Simulation summary

Ta2Mn3Ge (R-3m) by DFT (r2SCAN) → average DOS within approximately ±0.4 eV of the Fermi level 0.713 states/eV per atom, spin polarization around the Fermi energy 5.73 %, largest single-site spin moment (m_max) 2.058 Bohr magnetons
Sr7In3O2 (#10) by hybrid DFT (HSE06) → average DOS within approximately ±0.4 eV of the Fermi level 0.342 states/eV per atom
Mg4In5Ga (#2) by DFT (PBEsol) → average DOS within approximately ±0.4 eV of the Fermi level 0.391 states/eV per atom
CaIrSn (P4/nmm), (100) surface, 8.8 Å film by DFT-LDA → work function Φ 3.22 eV
NbW2AlN4 (#6), v_{N}^{×} (site 1 of 4), 32-atom cell by DFT (r2SCAN) → mean outward relaxation of the nearest neighbours around the defect 0.046 Å, displacement d_max of the most displaced host atom 0.305 Å
Zr10CrSb4As (#5) by DFT (r2SCAN) → average DOS within approximately ±0.4 eV of the Fermi level 0.784 states/eV per atom
1T-TiSSe (P3m1) by r2SCAN+D3(BJ) → E_form -1.45 eV/atom
Ti6CuGa2 (#189), v_{Ti}^{×} (13-fold site), 27-atom cell, from the pure elements by DFT (r2SCAN) → formation energy E_f 2.89 eV